| Crystal | Space group | Case | Method | Remark | Result |
|---|---|---|---|---|---|
| ZnAl2O4 spinel | Fd-3m | Nb substituting for Al, 1 in 8 | r2SCAN | - | calculated widest gap near the Fermi level 3.269 eV; calculated gap between filled and empty levels 0.533 eV |
| MgZn2S3 | P63mc | neutral Zn vacancy (site 2 of 2), 36-atom cell | DSH | doubtful: the moment doesn't fit the electron count, so bands are partly filled on this k-mesh | calculated widest gap near the Fermi level 2.945 eV; calculated gap between filled and empty levels 0.000 eV; net spin moment of the cell 1 μB; largest spin moment on one atom 0.518 μB |
| Mg₂Cd₃STe₄ | Cm | Be replacing Mg, on 1 of 6 sublattice sites | LDA | - | calculated widest gap near the Fermi level 0.722 eV; calculated gap between filled and empty levels 0.722 eV |
| LiCNS | Pnma | Se replacing S, on 1 of 16 sublattice sites | r2SCAN | doubtful: the cell isn't fully relaxed | calculated widest gap near the Fermi level 3.848 eV; calculated gap between filled and empty levels 3.848 eV |